Crystal & Symmetry & Method & Electron band mass [m_0] \\
\hline
RbKTiO3 & P21/m, no. 11 & r²SCAN & 2.50 \\
Cm2O2(CN2) & P-3m1, no. 164 & r²SCAN & 1.70 \\
Gd2O3 & R-3c, no. 167 & r²SCAN & 0.65 \\
C8H4O8Pb2 & P-1, no. 2 & r2SCAN+rVV10 & 2.20 \\
CaS2O3·6H2O & P-1 & r2SCAN+rVV10 & 0.81 \\
Pu4ZrO10 & R-3m & r²SCAN & 6.00 \\
MnSe2O5 & C2/c, no. 15 & r2SCAN+U & 6.40 \\
Mn2SeBr2 & R-3m, no. 166 & r2SCAN+rVV10 & 1.40 \\
olivine-type Ca2SiS4 & - & r²SCAN & 1.10 \\
FrNaCl2 & P4/nmm, no. 129 & r2SCAN+rVV10 & 0.38 \\
Li4RhZrO6 & C2, no. 5 & r²SCAN & 10.00 \\
BaTi4O6 & Pmm2, no. 25 & r2SCAN+U & 1.40 \\
KAgTe & P63/mmc & r2SCAN+rVV10 & 0.12 \\
C3H16F7N & P63, no. 173 & r2SCAN+rVV10 & 0.80 \\
Cs2TlTiBr6 & P-1 & r2SCAN+U+rVV10 & 3.50 \\
RbNp2F7 & Cmmm, no. 65 & r²SCAN & 0.65 \\